| Formula | Space group | Case | Functional | Remark | Result |
|---|---|---|---|---|---|
| Ge (germanium) | Fd-3m | interstitial helium at an extrinsic stacking fault (ESF) on the (111) plane, charge 0 | HSE06 on r2SCAN geometries (VASP) | not checked against measurements | segregation energy at the most favorable site in or next to the fault (negative if bound) -0.273 eV |
| Ti(CH3)I3 adsorbed on Al-terminated γ-TiAl(110) | - | - | r2SCAN+rVV10//rev-vdW-DF2 | the same calculation in rev-vdW-DF2 missed its lab check; the slab's lower magnetic state isn't used | formation energy ΔEf with respect to solid titanium and gaseous CH4, HI and H2 -5.45 eV |
| cubic diamond (carbon) | - | As_i, charge +1, 2 unpaired electrons | r2SCAN | - | on-site force constant of As along the softest direction 45.4 eV/Å²; As self-force constant in the principal direction of intermediate stiffness 56.4 eV/Å²; on-site IFC of As (stiffest axis) 63.2 eV/Å² |
| amorphous multicomponent oxide with In, Ga and Zn cations in a mole ratio of 2:1:1 | - | O atom (bonded to 2 In and 1 Ga; 3.30 Å from the defect) at an O vacancy (charge 0; the missing O was bonded to 4 In; nearest metals In at 1.7 Å, In at 1.9 Å, In at 2.4 Å, In at 2.7 Å and In at 3.6 Å) | LAK on r2SCAN geometries | such values missed their lab check; a learned potential made the glass | ¹⁷O quadrupolar coupling constant C_Q 5.34 MHz |